Q: What does r2SCAN give for a substitutional Cl dopant in diamond-cubic germanium (remark: this charge state isn't settled)?
A: The r_min(Cl–Ge), charge state q = -2 is 2.40 Å and the distance of the Cl atom from the lattice site, charge -2 is 1.44 Å.